formula & symmetry & system & method & remark & substitution energy [eV] \\
\hline
Ba$_{4}$ScPb$_{3}$O$_{12}$ & Im-3m, no. 229 & substitutional As impurity at the Pb site, 1 in 6 & DFT-PBEsol & - & -3.17 \\
LaBCO & P4mm, no. 99 & substitutional Cl impurity at the O site (site 3 of 4), 1 in 28 & SevenNet-l3i5 (machine-learned potential) & - & 1.33 \\
Pt4SSe6Te & P1 & Sb substituting for S, 1 in 4 & SevenNet-0 (machine-learned potential) & doubtful: it includes the strain energy of another functional's geometry & -0.37 \\
Pb$_{5}$Sn$_{2}$Se$_{7}$ & C2/m, no. 12 & substitutional P impurity at the Se site (site 4 of 4), 1 in 14 & DFT (LDA) & - & 1.39 \\
V$_{4}$MoCr$_{3}$ & Pmmm, no. 47 & substitutional Co impurity at the Cr site (14-fold site), 1 in 12 & DFT-r2SCAN & - & -0.70 \\
Sc$_{6}$P$_{2}$Te$_{3}$S & P-1, no. 2 & substitutional N impurity at the P site, 1 in 6 & DFT-PBEsol & - & 0.27 \\
half-Heusler TiPtGe & F-43m & V substituting for Ti, 1 in 8 & DFT-PBEsol & - & 1.82 \\
La$_{8}$SnBi$_{4}$Te$_{3}$ & R-3m, no. 166 & substitutional In impurity at the Bi site (site 1 of 2), 1 in 8 & PET-OMat-S (machine-learned potential) & - & 1.39 \\
beta-dimagnesium silicide & - & substitutional Pt impurity at the Mg site, 1 in 16 & SCAN+rVV10 & doubtful & 0.03 \\
rock-salt YN & Fm-3m & La substituting for Y, 1 in 27 & r²SCAN+D3(BJ)+SOC & doubtful: it includes the strain energy of another functional's geometry & 1.45 \\
Zr4PtGa & I422 & Hf substituting for Zr, 1 in 16 & DFT-r2SCAN & - & 0.09 \\
Ga$_{7}$AlP$_{2}$As$_{6}$ & R3m, no. 160 & substitutional In impurity at the Ga site (site 4 of 7), 1 in 21 & PBEsol+D3 & doubtful: it includes the strain energy of another functional's geometry & 0.24 \\
Zn$_{4}$Se$_{3}$Te & Amm2, no. 38 & substitutional Bi impurity at the Te site, 1 in 4 & DFT-HSE06 & - & 2.41 \\
Hf$_{5}$RuZn$_{4}$ & P4/mmm, no. 123 & substitutional Nb impurity at the Hf site (site 1 of 3), 1 in 20 & r²SCAN+rVV10 & doubtful & 0.54 \\
Ni2AuIn2 & P3m1 & Pt substituting for Au (6-fold site), 1 in 6 & DFT-PBEsol & - & -0.07 \\
cadmium indium oxide & I4$_{1}$/amd, no. 141 & substitutional Tl impurity at the Cd site, 1 in 4 & OFR2 & doubtful: it includes the strain energy of another functional's geometry & 1.17 \\
KLaO$_{2}$ & P6$_{3}$/mmc, no. 194 & substitutional Sr impurity at the K site, 1 in 8 & r²SCAN+D3(BJ)-ATM & - & 0.26 \\
MgPt$_{5}$Pd$_{2}$ & C2/m, no. 12 & substitutional Ag impurity at the Pd site, 1 in 8 & DFT-PBEsol & - & 0.24 \\
Pb7S2Se3Te2 & P-1 & Sb substituting for Se (site 1 of 2), 1 in 6 & MACE-MPA-0 (machine-learned potential) & - & 1.55 \\
Cs$_{2}$Ni$_{3}$S$_{4}$ & P6$_{3}$/mmc, no. 194 & substitutional Se impurity at the S site (site 1 of 2), 1 in 16 & DFT-HSE06 & doubtful: it includes the strain energy of another functional's geometry & 0.25 \\
ZrTi$_{2}$N$_{3}$ & P-3m1, no. 164 & substitutional Pb impurity at the Zr site, 1 in 8 & DFT-PBEsol & - & 7.80 \\
TaNbRu$_{4}$Rh$_{2}$ & P4/mmm, no. 123 & substitutional Ti impurity at the Nb site, 1 in 4 & DFT-PBEsol & - & -0.21 \\
titanium aluminium carbide 312 & P6$_{3}$/mmc, no. 194 & substitutional B impurity at the C site, 1 in 16 & r²SCAN+SOC & - & 1.55 \\
MgScNO & P4/mmm & Y substituting for Sc, 1 in 8 & SCAN & doubtful: it includes the strain energy of another functional's geometry & 1.08 \\
HfNb$_{2}$Mo & F-43m, no. 216 & substitutional Ta impurity at the Hf site, 1 in 8 & DFT-r2SCAN & - & -0.44 \\
NbWSe$_{3}$Te & P3m1, no. 156 & substitutional Br impurity at the Te site (site 2 of 2), 1 in 6 & r²SCAN+rVV10 & - & -0.08 \\
LuIr$_{3}$B$_{2}$ & P6/mmm, no. 191 & substitutional Sr impurity at the Lu site, 1 in 6 & r²SCAN-L & doubtful: it includes the strain energy of another functional's geometry & 1.22 \\
Sb₂SSeTe & - & Sn_{Sb} center (site 4 of 6) in a sheet, sublattice concentration 1/18 & r²SCAN+SOC & doubtful: it includes the strain energy of another functional's geometry & -0.34 \\
BaMg$_{6}$Sn$_{2}$ & P4/mmm, no. 123 & substitutional Al impurity at the Mg site (14-fold site), 1 in 24 & SevenNet-l3i5 (machine-learned potential) & - & 0.04 \\
Sr$_{2}$Ir$_{3}$O$_{8}$ & C2/m, no. 12 & substitutional N impurity at the O site (site 3 of 3), 1 in 16 & DFT-r2SCAN & - & 2.78 \\
Ni$_{5}$SnGe & P4/mmm, no. 123 & substitutional As impurity at the Ge site, 1 in 4 & DFT-HSE06 & - & -0.49 \\
alpha-strontium metasilicate & - & substitutional Y impurity at the Sr site (site 1 of 2), 1 in 6 & r²SCAN+D3(BJ)-ATM & doubtful: it includes the strain energy of another functional's geometry & 1.91 \\